Computed values

Fm-3m PbSe(110) on F-43m CdSe(110) by r2SCAN+rVV10 with HSE06 band edges -> valence offset (film less substrate) 0.996 eV